Formula & Space group & Case & Functional & Remark & Result \\
\hline
SrSn(PO4)2 & #15 & point defect Al_{Sn} & r2SCAN with HSE06 band edges & further charges may be stable & full width at half maximum of the emission band at 300 K for electron capture at charge 0 0.93 eV \\
Fr2ZrW3O12 & C2 & interstitial H & r2SCAN with HSE06 band edges & further charges may be stable & photoluminescence linewidth at 300 K for recombination of a valence-band hole with the defect in charge state 0 0.63 eV \\